Calculated properties

crystal	space group	case	theory	remark	¹⁷⁷Hf HFC principal value A_ii (lowest in magnitude) [MHz]	hafnium-177 hyperfine interaction tensor eigenvalue with the middle absolute value [MHz]	largest-magnitude principal value of the ¹⁷⁷Hf hyperfine tensor [MHz]
HfO2	Pca21	F on O's site next to F on O's site, charge -1, spin 1/2, on the O site with 3 Hf at a mean 2.10 Å and the O site with 4 Hf at a mean 2.18 Å, about C1 symmetry, nucleus: Hf with 7 O at 2.03 to 2.27 Å, 5.87 Å from the atom with the most spin	DFT-HSE06	hardly checked against measurements for such a metal; this charge is never the stable one; the electron may be partly the host's own; the orbital term is left out, and may be large; the isotropic part lacks core polarization	8.46	8.83	9.64
ordered Hf0.5Zr0.5O2	Pc	Zn_Hf defect, polar orthorhombic phase, Hf and Zr in alternate (001) planes, charge -1, spin 1/2, about C1 symmetry, nucleus: Hf with 7 O at 2.02 to 2.26 Å, 2.26 Å from the atom with the most spin	DFT-HSE06	this charge is never the stable one; the isotropic part lacks core polarization	-14.1	-15.0	-16.6